First-principles data

Formula	Symmetry	System	Theory	Remark	Result
orthorhombic Ba3LaO4(110) surface	Pmn2_1	11.5 Å film	PBEsol	-	DOS near E_F (about ±0.2 eV) 0.391 states/eV per atom
Ru2Co3	-	film, in (001) orientation,, about 13 Å thick ({110} on the underlying cubic axes)	PBEsol+SOC	-	magnetization M 0.76 μB per atom
monoclinic Al2Si2O7(010) surface	C2/m	8.1 Å film	PBEsol	-	γ_surf 1.33 J/m2
hexagonal Ba2LaAg6(10-10) surface	P6/mmm	7.2 Å film	r2SCAN	-	mean nearest-neighbour (NN) spacing 2.925 angstrom; film thickness t from the outermost nuclear positions 4.664 angstrom; minimum interatomic distance 2.679 angstrom
tetragonal CrPdPt2	P4/mmm	-	r2SCAN-L	-	DOS near E_F (about ±0.4 eV) 1.135 states/eV per atom; spin polarisation near the Fermi level 47.79 %; maximum local spin moment 2.893 μ_B
orthorhombic Ba3Ga2Ge2	Immm	Sn_Ga, 1 in 10	r2SCAN	-	DOS near E_F (about ±0.4 eV) 0.372 states/eV per atom
ramsdellite TiO2	Pnma	H substituting for O (site 2 of 2), 1 in 16	r2SCAN	-	M_tot per cell 1 μ_B; maximum local spin moment 0.310 μ_B
monoclinic tungsten diarsenide (WAs2)	C2/m	neutral W_As (8-fold site), 36-atom cell, As-rich	r2SCAN	-	formation energy E_f 2.52 eV
rhombohedral YRh2PdGa4(11-20) surface	R-3m	10.5 Å film	HSE06	-	calculated bandgap 0.00 eV
orthorhombic Fe5Co6Ge	Immm	-	PET-OMat-S (machine-learned potential)	-	volume 11.6 Å^3/atom
rhombohedral CdZn4S2Te3(11-20) surface	R3m	6.2 Å film	HSE06	-	calculated bandgap 2.64 eV
orthorhombic Mg2Cd2S3Te	Cmmm	neutral V_Te, 32-atom cell, from the pure elements	r2SCAN	-	formation energy E_f 1.44 eV
trigonal Li2BaCaP2	P-3m1	neutral V_Ca, 54-atom cell	r2SCAN	-	average displacement of first-nearest-neighbor atoms away from the defect site -0.256 angstrom; maximum atomic displacement in the host lattice 0.617 angstrom
TiFe3Al2	P4/mmm	(101) surface, 10.9 Å film	PBEsol	doubtful	DOS near E_F (about ±0.2 eV) 0.805 states/eV per atom; spin polarisation near the Fermi level 5.52 %; maximum local spin moment 2.405 μ_B
trigonal Hf2SSe3	P3m1	neutral Se_S, 24-atom cell	r2SCAN+D3(BJ)	-	average displacement of first-nearest-neighbor atoms away from the defect site 0.028 angstrom; maximum atomic displacement in the host lattice 0.030 angstrom
monoclinic Rb2TlInI4	P2/m	Te_I (next to 2 In, 3 Rb and 1 Tl), 1 in 16	r2SCAN	-	M_tot per cell 1 μ_B; maximum local spin moment 0.256 μ_B
tetragonal Sn5As4P	I4/mmm	-	PET-MAD-S 1.6 (machine-learned potential)	-	B_0 69 GPa
tetragonal Ba2SrPd4Sn3	P-4m2	neutral V_Ba, 30-atom cell	vdW-DF2	-	DOS near E_F (about ±0.4 eV) 0.570 states/eV per atom
tetragonal BZO (BaZrO3)	I4/mcm	Mg_Zr, 1 in 8	LDA	doubtful: it includes the strain energy of another functional's geometry	energy of substitution 7.51 eV
CaLa2Zn	Immm	neutral Ca-on-La antisite, 36-atom cell, from the pure elements	HSE06	doubtful: it includes the strain energy of another functional's geometry	formation energy E_f 0.41 eV
monoclinic CuAuInAlTe4	C2	-	r2SCAN+D3(BJ)	-	volume 29.6 Å^3/atom
tetragonal Sr2MnCu3As4	P-4m2	Au_Cu (5-fold site), 16.7% Au	PBEsol+DMFT	not the ground state	largest long-lived d-shell local moment in the paramagnetic state 3.926 μ_B; instantaneous d-shell moment (maximum over sites) 4.013 μ_B
Hf3Zr2Se10	-	neutral V_Se (site 3 of 5) in a sheet, 30-atom cell	HSE06	doubtful: differences from other cells or methods may come from unequal k-meshes, smearings or other settings	calculated width of the largest electronic gap close to E_F 1.254 eV
rhombohedral IGZO (InGaZnO4)	R3m	(11-20)-oriented surface, 5.0 Å film	r2SCAN	-	E_vac − E_CBM 4.44 eV